Calculated properties

hexagonal Pt4EuB (P6/mmm, #191) | r2SCAN meta-GGA | ρ: 15.83 g/cm3 | E_coh per atom: 5.95 eV per atom | electronic DOS g(EF): 0.98 per eV per atom
orthorhombic Cd4KP3 (Amm2, #38) | r2SCAN meta-GGA | ρ: 4.69 g/cm3 | E_coh per atom: 2.17 eV per atom
cubic GaEu (Pm-3m, #221) | DFT (PBE) | ρ: 7.01 g/cm3 | energy relative to the most stable decomposition products: 11 meV per atom | E_coh per atom: 2.76 eV per atom | electronic DOS g(EF): 1.30 per eV per atom
hexagonal YbCN3H3 (P6_3/m, #176) | DFT (PBE) | ρ: 4.56 g/cm3 | energy relative to the most stable decomposition products: 68 meV per atom | E_coh per atom: 4.52 eV per atom | electronic DOS g(EF): 0.32 per eV per atom
hexagonal LiB (P6_3/mmc, #194) | DFT (PBE) | ρ: 1.36 g/cm3 | energy relative to the most stable decomposition products: -11 meV per atom | E_coh per atom: 4.10 eV per atom | electronic DOS g(EF): 0.18 per eV per atom
tetragonal MnCsCl4 (P4/mbm, #127) | r²SCAN+U | ρ: 2.94 g/cm3 | energy relative to the most stable decomposition products: 74 meV per atom
monoclinic Ga2MnLiO5 (C2/m, #12) | r²SCAN+U | ρ: 5.20 g/cm3 | energy relative to the most stable decomposition products: 40 meV per atom
SrAg3In2 (P6/mmm) | r2SCAN meta-GGA | ρ: 7.55 g/cm3 | energy relative to the most stable decomposition products: 57 meV per atom | E_coh per atom: 2.79 eV per atom | electronic DOS g(EF): 0.47 per eV per atom
hexagonal BiPdLa (P6_3mc, #186) | r²SCAN+rVV10 | ρ: 9.68 g/cm3 | energy relative to the most stable decomposition products: 43 meV per atom | E_coh per atom: 4.79 eV per atom | electronic DOS g(EF): 0.07 per eV per atom
cubic Cs2SeBr6 (Fm-3m, #225) | r²SCAN+rVV10 | ρ: 4.50 g/cm3 | energy relative to the most stable decomposition products: -103 meV per atom | E_coh per atom: 2.57 eV per atom
orthorhombic PtK2Rb2Se5 (Pmma, #51) | r²SCAN+rVV10 | ρ: 4.84 g/cm3 | energy relative to the most stable decomposition products: 25 meV per atom | E_coh per atom: 3.30 eV per atom
Mg2VReO6 (R3) | r2SCAN meta-GGA | ρ: 6.18 g/cm3 | E_coh per atom: 5.68 eV per atom
Sr2CoTaO6 (Fm-3m) | r²SCAN+U | ρ: 7.23 g/cm3 | energy relative to the most stable decomposition products: -33 meV per atom
monoclinic Cu2Li3O4 (C2/m, #12) | r2SCAN meta-GGA | ρ: 4.05 g/cm3 | energy relative to the most stable decomposition products: 4 meV per atom | E_coh per atom: 4.08 eV per atom
trigonal TlSbO3 (P-31m, #162) | r²SCAN+rVV10 | ρ: 5.45 g/cm3 | energy relative to the most stable decomposition products: 33 meV per atom | E_coh per atom: 4.14 eV per atom
Tl2PS3 (P-1) | r²SCAN+rVV10 | ρ: 5.52 g/cm3 | E_coh per atom: 3.39 eV per atom
U2Co2Sn (P4/mbm) | r2SCAN meta-GGA | ρ: 12.66 g/cm3 | energy relative to the most stable decomposition products: 32 meV per atom | E_coh per atom: 4.87 eV per atom | electronic DOS g(EF): 1.01 per eV per atom
Pt2MnAl (I4/mmm) | DFT (PBE) | ρ: 13.20 g/cm3 | energy relative to the most stable decomposition products: 59 meV per atom | E_coh per atom: 5.30 eV per atom | electronic DOS g(EF): 0.29 per eV per atom
orthorhombic PBr3 (Pnma, #62) | r²SCAN+D4 | ρ: 3.42 g/cm3 | energy relative to the most stable decomposition products: -55 meV per atom [observed: density = 3.47 g/cm³ (from unit cell)]
orthorhombic Ga4Mg7Y5Si2 (Pmm2, #25) | r2SCAN meta-GGA | ρ: 4.04 g/cm3 | energy relative to the most stable decomposition products: 15 meV per atom | E_coh per atom: 3.49 eV per atom | electronic DOS g(EF): 0.47 per eV per atom
CsRuO4 (I41/a) | DFT (PBE) | ρ: 3.66 g/cm3 | energy relative to the most stable decomposition products: -85 meV per atom | E_coh per atom: 4.51 eV per atom | electronic DOS g(EF): 1.24 per eV per atom
L21 AlHfCo2 | r2SCAN meta-GGA | ρ: 9.80 g/cm3 | energy relative to the most stable decomposition products: -79 meV per atom | E_coh per atom: 5.41 eV per atom | electronic DOS g(EF): 0.23 per eV per atom
rhombohedral CoNaF6 (R-3m, #166) | r²SCAN+U | ρ: 3.41 g/cm3 | energy relative to the most stable decomposition products: 16 meV per atom
orthorhombic V2NiNaO6 (Immm, #71) | r2SCAN meta-GGA | ρ: 4.83 g/cm3 | E_coh per atom: 5.38 eV per atom | electronic DOS g(EF): 0.201 per eV per atom
Mn2ReN3 (P63/mmc) | DFT (PBE) | ρ: 9.06 g/cm3 | energy relative to the most stable decomposition products: 53 meV per atom | E_coh per atom: 5.40 eV per atom | electronic DOS g(EF): 0.07 per eV per atom
monoclinic Ta2Sr2Ba4O11 (Cm, #8) | r2SCAN meta-GGA | ρ: 6.40 g/cm3 | E_coh per atom: 6.27 eV per atom
orthorhombic InLaBa2Se3S2 (Cmc2_1, #36) | DFT (PBE) | ρ: 5.01 g/cm3 | energy relative to the most stable decomposition products: 15 meV per atom | E_coh per atom: 4.41 eV per atom
L12 AlNi3 | DFT (PBE) | ρ: 7.43 g/cm3 | energy relative to the most stable decomposition products: -48 meV per atom | E_coh per atom: 4.86 eV per atom | electronic DOS g(EF): 0.81 per eV per atom [observed: density = 7.5 g/cm³, cohesive energy = 4.62 eV per atom (L1_2)]
tetragonal LuB2C2 (P4/mbm, #127) | DFT (PBEsol) | ρ: 7.73 g/cm3 | electronic DOS g(EF): 0.15 per eV per atom
monoclinic OH2I2Cl (C2/m, #12), no spin | r²SCAN+D4 | ρ: 3.30 g/cm3
monoclinic PdFeF6 (P2/c, #13) | r2SCAN meta-GGA | ρ: 4.56 g/cm3 | E_coh per atom: 3.77 eV per atom
KPtAs (P21/c), no spin | r2SCAN meta-GGA | ρ: 6.58 g/cm3 | E_coh per atom: 3.78 eV per atom | electronic DOS g(EF): 0.22 per eV per atom